DFT results

Calculations on a Ga atom (bonded to 4 O; 3.38 Å from the defect) at an O vacancy with two H 4.0 and 5.8 Å away (charge +2; as one H on metal and a hydroxyl; the missing O was bonded to 3 Ga; the metals nearest to the vacant site are Ga at 2.1 Å, Ga at 2.2 Å, Ga at 2.6 Å, Ga at 2.8 Å and Ga at 3.0 Å) in amorphous In-Ga oxide (In:Ga = 1:5) with LAK on r2SCAN geometries (remark: such values missed their lab check; a learned potential made the glass; includes a lasting rearrangement of the glass) yield a quadrupole interaction constant C_Q of the ⁷¹Ga nucleus of 12.1 MHz.